Computed values

compound & space group & theory & E_form [eV per atom] \\
\hline
InBS3 & Cc & r2SCAN+rVV10 & -0.56 \\
Sn3AlAg2Ge3 & P-3m1 & r²SCAN & 0.05 \\
MnAcN2 & Cmce & r²SCAN & -1.01 \\
Zn3MoO6 & P31m & r²SCAN & -1.66 \\
CoRhZrTe6 & Cm & r2SCAN+rVV10 & -0.53 \\
Al2Cu2O5 & P2/m & r²SCAN & -2.15 \\
AlCo4Ce & Cmmm & r²SCAN & -0.17 \\
PdCsF4 & C2/c & r²SCAN & -2.10 \\
Mo6NiS8 & P-1 & r²SCAN & -0.70 \\
BiNbO4 & Cmc21 & r²SCAN & -2.25 \\
Al3BiTe6 & P622 & r2SCAN+rVV10 & -0.41 \\
CaSr2SbN & P4/mmm & r²SCAN & -1.17 \\
Pd3Sc7H8 & P4/mmm & r²SCAN & -0.80 \\
AlMnLaO4 & P1 & r2SCAN+U & -3.15 \\
Mn2CoO5 & Cc & r2SCAN+U & -1.73 \\
MnVO3 & P-1 & r2SCAN+U & -2.33 \\
Bi2NiSiS6 & P1 & r2SCAN+rVV10 & -0.50 \\
Cu4FeTiO6 & C2/m & r2SCAN+U & -1.51 \\
Ag2Zn3O4 & P-42m & r²SCAN & -1.11 \\
Nb3CaLiO6 & P-6c2 & r²SCAN & -2.77 \\
CrInBr7 & P6_3/mmc & r2SCAN+U+rVV10 & -0.56 \\
In3BiTe6 & P1 & r2SCAN+rVV10 & -0.36 \\
Co3Ag3Sb4 & C2/m & r2SCAN+rVV10 & 0.02 \\
Nb2HfO7 & C2/c & r2SCAN+rVV10 & -3.19 \\